According to DFT-PBEsol, a (001) slab of Zr-Nb compound ZrNb (#11) (film thickness 5.7 Å) has a density of states within about 0.2 eV of the Fermi energy of 1.668 states/eV per atom. According to DFT (r2SCAN), a sheet of NbSSe (P63mc) (4 layers) has a density of states within about 0.2 eV of the Fermi energy of 0.882 states/eV per atom.